DFT results

When Rb3AcSc2Te6 (C2/m) is calculated with r2SCAN+rVV10, the E_f is -1.54 eV per atom. When CoS2 (cobalt disulfide) (C2/m, no. 12) is calculated with DFT-r2SCAN, the average Bader volume of Co is 9.2 Å^3 and the average Bader volume of S is 16.8 Å^3. We ran DFT-r2SCAN on Na4Pa3NbN8 (R-3m, no. 166) and found that its principal EFG component Vzz at the Pa site is 71.9 ×10²¹ V/m², its Pa quadrupolar asymmetry parameter ηQ is 0.02, its principal EFG component Vzz at the Nb site is 6.82 ×10²¹ V/m², its Nb quadrupolar asymmetry parameter ηQ is 0.00, its magnitude of e²qQ/h at the Nb site is 52.8 MHz and its maximum niobium nuclear quadrupole resonance (NQR) frequency is 8.80 MHz. When Ti5Rh6In (P2/m) is calculated with DFT-r2SCAN, the ωp is 2.02 eV, the Fermi velocity vF (rms) is 2.29 ×10⁵ m/s, the ρλ is 31.0 ×10⁻¹⁶ Ω m², the ħω_p,min is 1.67 eV, the plasma frequency along the direction where it is highest is 2.52 eV and the resistivity × MFP along the best axis is 21.1 ×10⁻¹⁶ Ω m². We ran r2SCAN+rVV10 on Rb2NaTl3Br6 (C2/m, no. 12) and found that its E_f is -1.41 eV per atom. We ran r2SCAN+rVV10 on ScInS3 (P21/m) and found that its average Sc Bader charge is 1.89 e, its average In Bader charge is 1.38 e and its average S Bader charge is -1.09 e. We ran DFT-r2SCAN on Sc3PtC (Imma, no. 74) and found that its Im ε_inter at ħω = 0.5 eV is 50, its Im ε_inter at ħω = 0.75 eV is 39, its Im ε_inter at ħω = 1 eV is 26, its Im ε_inter at ħω = 1.25 eV is 14, its Im ε_inter at ħω = 1.5 eV is 9.5 and its Im ε_inter at ħω = 2 eV is 12. When U2Ni2In (P4/mbm) is calculated with DFT-r2SCAN, the E_f is -0.19 eV per atom.